{"formula": "hydroxylated α-cristobalite SiO₂(101) (single silanols, 4.9 OH/nm²)", "case": "band of the S-H stretch of weakly hydrogen-bonded SH bonded to Mo (one mode per cell) at the reacting site after the step O-MoOCl3* + H2S → O-MoOCl2(SH)* + HCl (earlier: MoOCl4 binds at O-H and loses Cl as HCl), lateral cell size 1.6 nm²", "xc": "r²SCAN+rVV10", "remark": "such values missed their lab check in r2SCAN+rVV10; the product may have lower forms; rough for a hydrogen-bonded group", "0→1 transition wavenumber (Morse oscillator estimate) [cm-1]": 2518}
{"formula": "hydroxylated hexagonal La2O3(0001), with 10.0 OH per nm²", "case": "band of the O-H stretch of weakly hydrogen-bonded OH bonded to three La (the lower in wavenumber of 2 such; one mode per cell) at the reacting site after the step O-HfCl3* + H2O → O-HfCl2(OH)* + HCl (earlier: HfCl4 binds at O-H and loses Cl as HCl), 1.2 nm² cell", "xc": "r²SCAN+rVV10", "remark": "such values missed their lab check in r2SCAN+rVV10; one of several forms of this termination; the product may have lower forms; rough for a hydrogen-bonded group", "0→1 transition wavenumber (Morse oscillator estimate) [cm-1]": 3453}
{"formula": "β-Si₃N₄(0001) with NH₂ and NH coverages of 6.0 and 6.0 nm⁻²", "case": "band of the less bonded N-H stretch of hydrogen-bonded NH2 bonded to Hf and Si (one mode per cell) at the reacting site before the step N-HfCl3* + N2H4 → N-HfCl2(NHNH2)* + HCl (earlier: HfCl4 binds at N-H and loses Cl as HCl), lateral cell size 1.5 nm²", "xc": "r²SCAN+rVV10", "remark": "such values missed their lab check in r2SCAN+rVV10; rough for a hydrogen-bonded group", "0→1 transition wavenumber (Morse oscillator estimate) [cm-1]": 3313}
{"formula": "hydroxyl-covered monoclinic HfO₂(001) with 7.6 bridged OH groups per nm²", "case": "band of the O-H stretch of hydrogen-bonded OH bonded to two Hf (the higher in wavenumber of 2 such; one mode per cell) at the reacting site after the step O-H* + MoO2Cl2 → O-MoO2Cl* + HCl, lateral cell size 1.1 nm²", "xc": "r²SCAN+rVV10", "remark": "such values missed their lab check in r2SCAN+rVV10; the product may have lower forms; rough for a hydrogen-bonded group", "0→1 transition wavenumber (Morse oscillator estimate) [cm-1]": 3093}